- PdSc2Sb3 [No. 115], +0.75% biaxial strain in the (001) plane: DFT-r2SCAN lattice strain perpendicular to the (001) planes -0.728 %
- Ba2MgS2Br2 [I4/mmm], +3.6% biaxial strain in the (001) plane: DFT-HSE06 lattice strain perpendicular to the (001) planes -2.243 %
- Al4Ba [No. 139], -0.75% biaxial strain in the (001) plane: DFT-r2SCAN lattice strain perpendicular to the (001) planes 0.433 %
- Al6Cu [No. 139], -2.25% biaxial strain in the (001) plane: DFT-r2SCAN lattice strain perpendicular to the (001) planes 2.431 %
- AgAuZnSiS4 [I-4], +1% biaxial strain in the (001) plane: DFT-HSE06 lattice strain perpendicular to the (001) planes -1.196 %
- ordered Sn0.8Ge0.2Te [No. 79], +2% biaxial strain in the (001) plane: DFT-r2SCAN lattice strain perpendicular to the (001) planes -0.026 %
- Sn3La6O2 [No. 139], +2.4% biaxial strain in the (001) plane: DFT-r2SCAN lattice strain perpendicular to the (001) planes -1.535 %
- CuCo2Zr3 [No. 123], +0.5% biaxial strain in the (001) plane: DFT-r2SCAN lattice strain perpendicular to the (001) planes -0.544 %
- AgPd8 [No. 139], +3.6% biaxial strain in the (001) plane: DFT-r2SCAN lattice strain perpendicular to the (001) planes -5.590 %
- Au3Mn2 [No. 139], +2% biaxial strain in the (001) plane: DFT-PBEsol lattice strain perpendicular to the (001) planes -2.021 %
- TiMn2Fe5 [I4/mmm], +1.5% biaxial strain in the (001) plane: DFT-r2SCAN (remark: doubtful) lattice strain perpendicular to the (001) planes -1.561 %
- Cu2AgScF8 [No. 82], +3.6% biaxial strain in the (001) plane: DFT-HSE06 lattice strain perpendicular to the (001) planes -5.249 %
- CrSn2Te2F2 [No. 115], +1.5% biaxial strain in the (001) plane: DFT-r2SCAN (remark: not the ground state) lattice strain perpendicular to the (001) planes -1.689 %
- MgTa2O6 [P42/mnm], -3% biaxial strain in the (001) plane: DFT-HSE06 lattice strain perpendicular to the (001) planes 2.046 %
- Ta5Nb2 [I4/mmm], -3% biaxial strain in the (001) plane: DFT-r2SCAN lattice strain perpendicular to the (001) planes 3.715 %
- Cu2CdO4 [I41/a], +3% biaxial strain in the (001) plane: DFT-HSE06 lattice strain perpendicular to the (001) planes -2.399 %
- Sc3CoAg2 [P4/mmm], +1.5% biaxial strain in the (001) plane: DFT-PBEsol lattice strain perpendicular to the (001) planes -1.827 %
- W3CrTa4N4 [No. 107], -1.5% biaxial strain in the (001) plane: DFT-r2SCAN lattice strain perpendicular to the (001) planes 1.322 %
- NiCo4RuTi4 [No. 123], -1.5% biaxial strain in the (001) plane: DFT-r2SCAN lattice strain perpendicular to the (001) planes 1.059 %
- Al2Rh3Fe [No. 123], -0.8% biaxial strain in the (001) plane: DFT-PBEsol lattice strain perpendicular to the (001) planes 0.896 %
- Ta4FeP [P4/mcc], +2.4% biaxial strain in the (001) plane: DFT-r2SCAN lattice strain perpendicular to the (001) planes -1.967 %
- Ni4Pd3Pt [No. 139], +1.5% biaxial strain in the (001) plane: DFT-PBEsol lattice strain perpendicular to the (001) planes -2.067 %
- Cu3AgMo2Nb2 [No. 99], -0.8% biaxial strain in the (001) plane: DFT-r2SCAN lattice strain perpendicular to the (001) planes 0.708 %
- ordered Cd0.2Hg0.8Se [No. 82], -3% biaxial strain in the (001) plane: DFT-r2SCAN lattice strain perpendicular to the (001) planes 4.422 %
- Pd3Sc2Y [No. 123], -1.6% biaxial strain in the (001) plane: DFT-r2SCAN lattice strain perpendicular to the (001) planes 1.430 %
- MnRu4Pb3 [I4/mmm], +0.8% biaxial strain in the (001) plane: DFT-r2SCAN lattice strain perpendicular to the (001) planes -0.678 %
- InPt5Ge [No. 123], -0.75% biaxial strain in the (001) plane: DFT-r2SCAN lattice strain perpendicular to the (001) planes 0.889 %
- Fe2CrCSn [No. 123], -2% biaxial strain in the (001) plane: DFT-PBEsol lattice strain perpendicular to the (001) planes 0.999 %
- Ga5Cu2Ti [No. 139], +1% biaxial strain in the (001) plane: DFT-r2SCAN lattice strain perpendicular to the (001) planes -1.161 %
- GaRu2Sc3 [No. 123], +1% biaxial strain in the (001) plane: DFT-r2SCAN lattice strain perpendicular to the (001) planes -0.994 %
- ordered Ga0.5Al0.5Se [No. 140], +0.5% biaxial strain in the (001) plane: DFT-HSE06 lattice strain perpendicular to the (001) planes -0.162 %
- CoCuAuNi2 [P4mm], +0.8% biaxial strain in the (001) plane: DFT-PBEsol lattice strain perpendicular to the (001) planes -1.364 %